DFT results

Q: What does ωB97M-V//ωB97X-D3(BJ) give for dissociative electron ionisation of isolated LaCl3(NH3) (products: LaCl3, NH3⁺, 2 e⁻) (remark: not checked against measurements)?
A: The thermodynamic threshold energy at 0 K is 11.35 eV.

Task: estimate the B2GP-PLYP-D3(BJ)//ωB97X-D3(BJ) result for the gas-phase dissociative ionization e⁻ + Ta(NtBu)H2 → TaH2 + NtBu⁺ (rearranged) + 2 e⁻ (remark: not checked against measurements; a ground state's spin is unsure).
Answer: thermodynamic threshold energy at 0 K 12.77 eV

Q: What does PBE0-D3(BJ)//ωB97X-D3(BJ) give for dissociative ionization of gaseous As(NH2) by electron impact yielding As⁺ + NH2 + 2 e⁻ (remark: not checked against measurements; a ground state's spin is unsure; an atom's spin-orbit lowering may be too small)?
A: The thermodynamic threshold energy at 0 K is 12.46 eV.

Q: What does ωB97M-V//ωB97X-D3(BJ) give for the reaction ZrH3Cl(g) + e⁻ → ZrH2Cl⁺(g) + H(g) + 2e⁻ (remark: not checked against measurements)?
A: The thermodynamic threshold energy at 0 K is 10.53 eV.